First-principles data

formula	space group	case	method	remark	specific surface energy [J/m2]
AlAg	R-3m	(11-20) surface, film 7.3 angstroms in thickness	PBE+D3(BJ)	doubtful: it includes the strain energy of another functional's geometry	1.3